complex of one oxygen vacancy and one added hydrogen atom near the boundary between an amorphous Al2O3 film and bixbyite-phase In2O3(001), z = 5.2 Å into amorphous Al2O3, with z = 0 at interface 1 | HISS (remark: one site in one model; the defect moves or rebonds away from this site; includes a wider rearrangement of the stack; not checked against measurements) | binding energy with respect to atomic H (positive = exothermic binding), q = +1 → +1 3.59 eV
an O vacancy with added H near the interface of amorphous HfO2 on amorphous SiO2, 0.3 Å into the amorphous HfO2 from interface 1 | HSE06 (remark: one site in one model; a lower structure may be missing; the passivant doesn't stay bonded at the defect; includes a wider rearrangement of the stack; not checked against measurements) | binding energy with respect to atomic H (positive = exothermic binding), q = +2 → +2 -0.36 eV | detachment energy of hydrogen as a free atom when the Fermi level lies at the valence band edge of amorphous HfO2 5.02 eV
Si dangling bond (backed by two Si and one O) with added H near the interface of SiO2 on Si(001) (model 3), in the silicon, 0.8 Å away from interface 2 | HSE06 (remark: one site in one model; a lower structure may be missing; this method missed its lab check) | binding energy with respect to atomic H (positive = exothermic binding), q = 0 → 0 3.33 eV | binding energy relative to an isolated H atom with the Fermi level at the Si valence band maximum (positive = bound) 2.78 eV | hydrogen binding energy referenced to the free atom for a Fermi level in the middle of the silicon band gap (positive when bound) 3.33 eV | H binding energy with respect to the isolated atom, Fermi energy at the conduction-band edge of Si (positive if binding is favourable) 3.33 eV
regular As-As bond with added H near the interface of Al2O3 on As-terminated In0.5Ga0.5As(001), 1.2 Å deep in In0.5Ga0.5As, interface 1, top As-terminated In0.5Ga0.5As(001)/Al2O3 interface | HISS (remark: one site in one model; includes a wider rearrangement of the stack; not checked against measurements) | binding energy with respect to atomic H (positive = exothermic binding), q = +2 → +2 2.51 eV | binding energy with respect to atomic H (positive = exothermic binding), q = +1 → +1 3.11 eV | energy released on binding a free H atom when E_F lies at the top of the In0.5Ga0.5As valence band 3.11 eV | binding energy relative to an isolated H atom with the Fermi level at midgap of In0.5Ga0.5As (positive = bound) 2.76 eV | binding energy relative to an isolated H atom with the Fermi level at the conduction band minimum of In0.5Ga0.5As (positive = bound) 2.34 eV
Al replacing Zn, plus added H, near the interface of an amorphous Al2O3 layer on amorphous InGaZn4O7, z = 2.3 Å into amorphous InGaZn4O7, with z = 0 at interface 1 | HISS (remark: one site in one model; not checked against measurements) | detachment energy of hydrogen as a free atom when the Fermi level lies at the valence band edge of amorphous InGaZn4O7 5.46 eV | H binding energy with E_F at midgap of a-InGaZn4O7 (free-atom reference, positive = bound) 3.76 eV | hydrogen binding energy (positive when bound, relative to the free atom) for E_F at the bottom of the conduction band of amorphous InGaZn4O7 2.06 eV
V_O–H complex near the a-Al2O3/a-SiO2 interface, z = 0.6 Å into amorphous Al2O3, with z = 0 at interface 1 | HSE06 (remark: one site in one model; includes a wider rearrangement of the stack; not checked against measurements) | binding energy with respect to atomic H (positive = exothermic binding), q = +1 → +1 5.14 eV | H binding energy with E_F at midgap of a-Al2O3 (free-atom reference, positive = bound) 4.45 eV | hydrogen binding energy (positive when bound, relative to the free atom) for E_F at the bottom of the conduction band of amorphous Al2O3 3.01 eV
a Ga vacancy with added H near the interface of amorphous HfO2 on amorphous InGa3Zn2O8, 3.0 Å into the amorphous InGa3Zn2O8 from interface 1 | HSE06 (remark: one site in one model; includes a wider rearrangement of the stack; the passivant doesn't stay bonded at the defect; its depth differs with its charge; not checked against measurements) | H binding energy with E_F at midgap of a-InGa3Zn2O8 (free-atom reference, positive = bound) 4.48 eV
substitutional C on the Si site with added H near the SiO2/4H-SiC{0001} interface, Si-face (0001) 4H-SiC under study at interface 1 with SiO2, defect depth 3.2 Å in the 4H-SiC | HSE06 (remark: one site in one model; not checked against measurements) | binding energy with respect to atomic H (positive = exothermic binding), q = -1 → -1 3.29 eV | BE w.r.t. free H atom (positive = bound, E_F at 4H-SiC CB edge) 3.02 eV
Ge dangling bond (backed by two Si and one Ge) with added H near the interface of SiO2 on relaxed Si0.25Ge0.75(001), at a depth of 0.9 Å in the Si0.25Ge0.75 from interface 1 | HISS (remark: one site in one model; a lower structure may be missing; the same calculation in HSE06 missed its lab check) | binding energy with respect to atomic H (positive = exothermic binding), q = 0 → 0 3.32 eV | energy released on binding a free H atom when E_F lies at the top of the Si0.25Ge0.75 valence band 3.32 eV | binding energy relative to an isolated H atom with the Fermi level at midgap of Si0.25Ge0.75 (positive = bound) 3.26 eV | binding energy relative to an isolated H atom with the Fermi level at the conduction band minimum of Si0.25Ge0.75 (positive = bound) 2.71 eV
an O vacancy with added H near the interface of amorphous SiO2 on amorphous InGaZnO4, 2.2 Å into the amorphous InGaZnO4 from interface 1 | HSE06 (remark: one site in one model; the passivant doesn't stay bonded at the defect; not checked against measurements) | binding energy with respect to atomic H (positive = exothermic binding), q = +1 → +1 3.58 eV
an N dangling bond (backed by three Ga) with added H near the interface of Al2SiO5 on GaN(0001), 1.2 Å into the GaN from interface 2, the N face, (000-1), of GaN against Al2SiO5 | r2SCAN (remark: one site in one model; a lower structure may be missing; not checked against measurements) | binding energy with respect to atomic H (positive = exothermic binding), q = +1 → +1 4.79 eV | binding energy with respect to atomic H (positive = exothermic binding), q = 0 → 0 4.79 eV | energy released on binding a free H atom when E_F lies at the top of the GaN valence band 4.79 eV | binding energy relative to an isolated H atom with the Fermi level at midgap of GaN (positive = bound) 4.75 eV | binding energy relative to an isolated H atom with the Fermi level at the conduction band minimum of GaN (positive = bound) 3.56 eV
V_O–H complex near the a-HfO2/a-In3GaZn2O8 interface, z = 6.4 Å into amorphous In3GaZn2O8, with z = 0 at interface 1 | HSE06 (remark: one site in one model; the passivant doesn't stay bonded at the defect; not checked against measurements) | binding energy with respect to atomic H (positive = exothermic binding), q = +1 → +1 3.37 eV
V_Zn–H complex near the a-HfO2/a-InGaZn4O7 interface, z = 2.2 Å into amorphous InGaZn4O7, with z = 0 at interface 1 | r2SCAN (remark: one site in one model; the defect moves or rebonds away from this site; includes a wider rearrangement of the stack; the passivant doesn't stay bonded at the defect; not checked against measurements) | binding energy with respect to atomic H (positive = exothermic binding), q = +1 → +1 4.36 eV | detachment energy of hydrogen as a free atom when the Fermi level lies at the valence band edge of amorphous InGaZn4O7 4.86 eV
an As dangling bond (backed by three Ga) with added H near the interface of HfO2 on GaAs(110), 0.9 Å into the GaAs from interface 1, the upper (110) face of GaAs against HfO2 | HISS (remark: one site in one model; a lower structure may be missing; not checked against measurements) | energy released on binding a free H atom when E_F lies at the top of the GaAs valence band 2.59 eV | binding energy relative to an isolated H atom with the Fermi level at midgap of GaAs (positive = bound) 1.78 eV | binding energy relative to an isolated H atom with the Fermi level at the conduction band minimum of GaAs (positive = bound) 0.97 eV
an O vacancy with added H near the interface of amorphous HfO2 on amorphous In2O3, 5.4 Å into the amorphous HfO2 from interface 1 | HSE06 (remark: one site in one model; a nearby site is lower; a lower state of another sort isn't counted; a lower structure may be missing; the passivant doesn't stay bonded at the defect; includes a wider rearrangement of the stack; not checked against measurements) | detachment energy of hydrogen as a free atom when the Fermi level lies at the valence band edge of amorphous In2O3 6.85 eV | H binding energy with E_F at midgap of a-In2O3 (free-atom reference, positive = bound) 5.83 eV | hydrogen binding energy (positive when bound, relative to the free atom) for E_F at the bottom of the conduction band of amorphous In2O3 4.82 eV
a Ge dangling bond (backed by two Si and one Ge) with added H near the interface of SiO2 on relaxed Si0.5Ge0.5(001), 0.5 Å into the Si0.5Ge0.5 from interface 2 | HISS (remark: one site in one model; a lower structure may be missing; the same calculation in HSE06 missed its lab check) | binding energy with respect to atomic H (positive = exothermic binding), q = 0 → 0 3.36 eV | energy released on binding a free H atom when E_F lies at the top of the Si0.5Ge0.5 valence band 3.36 eV | binding energy relative to an isolated H atom with the Fermi level at midgap of Si0.5Ge0.5 (positive = bound) 3.21 eV | binding energy relative to an isolated H atom with the Fermi level at the conduction band minimum of Si0.5Ge0.5 (positive = bound) 2.62 eV